Compound & Symmetry & Functional & Remark & Result \\
\hline
AgMnP$_{2}$O$_{7}$ & P2$_{1}$/c, no. 14 & r²SCAN+U & - & nearest-neighbour P–O distance 1.49 angstrom; nearest-neighbour Mn–O distance 1.91 angstrom; nearest-neighbour Ag–O distance 2.39 angstrom \\
In$_{2}$SnO$_{5}$ & Cmcm, no. 63 & r²SCAN shifted to the HSE06 gap & - & direct absorption onset at α = 1 μm⁻¹ 3.57 eV; calculated absorption onset energy minus bandgap 0.65 eV; direct absorption onset at α = 10 μm⁻¹ 4.24 eV; α at 589 nm (direct transitions only) 0.00 per μm; ideal PCE at 0.5 μm absorber thickness (direct transitions only) 0.9 % \\
CaMgSbI & R-3m, no. 166 & r²SCAN+rVV10 & - & cell volume per atom 33 Å^3/atom \\
Fe$_{4}$CoAl$_{2}$ & R-3m, no. 166 & r²SCAN & - & d ln M/d ln V 0.81; K 157 GPa \\
KLiO & Cmce, no. 64 & r²SCAN & - & 44 component of the elastic stiffness tensor in Voigt notation 48.9 GPa; 55 component of the elastic stiffness tensor in Voigt notation 8.1 GPa; 66 component of the elastic stiffness tensor in Voigt notation 1.1 GPa \\
Rb$_{3}$Pr$_{3}$P$_{4}$S$_{16}$ & P-1, no. 2 & r²SCAN+rVV10 & - & bulk modulus K 20 GPa \\
Sr$_{3}$Ni & Cmcm, no. 63 & r²SCAN+rVV10 & - & imaginary part of the interband dielectric function at 0.5 eV 63; imaginary part of the interband dielectric function at 0.75 eV 47; imaginary part of the interband dielectric function at 1 eV 25; imaginary part of the interband dielectric function at 1.25 eV 19; imaginary part of the interband dielectric function at 1.5 eV 18; imaginary part of the interband dielectric function at 2 eV 11 \\
Ca$_{3}$CuZn & C2/m, no. 12 & r²SCAN & - & imaginary part of the interband dielectric function at 3 eV 3.8; imaginary part of the interband dielectric function at 5 eV 2.9 \\
La$_{2}$Ir$_{3}$PtAs$_{4}$ & P-4m2, no. 115 & r²SCAN & - & mean atoms-in-molecules (AIM) charge on La 1.63 e; mean atoms-in-molecules (AIM) charge on Ir -0.74 e; mean atoms-in-molecules (AIM) charge on Pt -0.64 e; mean atoms-in-molecules (AIM) charge on As -0.10 e \\
CuInZrSe3 & P21/m & r²SCAN+SOC & - & valence-band spin splitting Δ$_{v}$ 0.00 meV; VB spin-splitting coefficient α 0.00 eV Å; SOC-induced conduction-band spin splitting 0.00 meV; k-linear conduction-band spin-splitting coefficient 0.00 eV Å \\
Ba2ZnTaO6 & Fm-3m & r²SCAN & - & net magnetic moment μ 0.1 μ_B/atom \\
orthorhombic La2CoO4 & Cmce & r²SCAN+U & - & net magnetic moment μ 0.0 μ_B/atom \\
scandium dioxide & C2/m, no. 12 & HSE & - & calculated energy band gap 5.3 eV \\
KTl$_{2}$Pb$_{2}$Br$_{7}$ & Imm2, no. 44 & r²SCAN+rVV10 & - & cell volume per atom 38 Å^3/atom \\
IBrCl$_{5}$ & C2, no. 5 & r²SCAN+rVV10 & - & average Bader volume of I 22.7 Å³; average Bader volume of Br 34.7 Å³; average Bader volume of Cl 31.2 Å³ \\
Ti$_{4}$SnC$_{2}$Te & P-6m2, no. 187 & r²SCAN & - & partial DOS of Ti 3d states at E$_{F}$ per eV and Ti atom 0.77; partial DOS of Sn 5s states at E$_{F}$ per eV and Sn atom 0.040; partial DOS of Sn 5p states at E$_{F}$ per eV and Sn atom 0.28; partial DOS of C 2p states at E$_{F}$ per eV and C atom 0.051; partial DOS of Te 5s states at E$_{F}$ per eV and Te atom 0.016; partial DOS of Te 5p states at E$_{F}$ per eV and Te atom 0.089 \\
Pr$_{3}$IrO$_{7}$ & Cmcm, no. 63 & r²SCAN & - & avg. spin mag. moment per Ir (own + induced) 2 μB \\
LiBaLaS$_{3}$ & Pnma, no. 62 & r²SCAN & - & normalized first moment of the occupied S 3p projected density of states about the VBM -1.45 eV \\
BiRhTe & Pmn21 & r²SCAN & - & imaginary part of the interband dielectric function at 3 eV 19; imaginary part of the interband dielectric function at 5 eV 7.2 \\
CuP$_{4}$S$_{3}$I & Cmce, no. 64 & r²SCAN+rVV10 & - & distance to the convex hull 12 meV per atom; E$_{coh}$ per atom 3.43 eV per atom; calculated density 3.14 g/cc; formation energy per atom including spin-orbit coupling -0.205 eV per atom \\
Mn$_{2}$P$_{4}$O$_{13}$ & C222$_{1}$, no. 20 & r²SCAN+U & - & hole effective mass along the a axis 2.4 mₑ; hole effective mass along the c axis 7.1 mₑ; hole effective mass along [010] 24 mₑ \\
YMg$_{4}$Ag & P-62m, no. 189 & r²SCAN & metallic, and in good metals electrons carry most of the heat & B/G 2.80; longitudinal wave velocity 4.53 km s⁻¹; shear wave velocity 2.23 km s⁻¹; Debye-averaged speed of sound 2.50 km s⁻¹; Debye temp. 262 K; glass limit of κ$_{lat}$ 0.62 W/mK \\
ScZrIn & P6$_{3}$/mmc, no. 194 & r²SCAN & - & modulus of rigidity 46.6 GPa; Young's modulus 118 GPa; Poisson ratio (ν) 0.27; calculated density 6.11 g/cc; K 84.0 GPa; elastic anisotropy (universal index) 0.17 \\
CrFeAs & F-43m, no. 216 & r²SCAN & - & average Bader volume of Cr 12.0 Å³; average Bader volume of Fe 12.5 Å³; average Bader volume of As 21.0 Å³ \\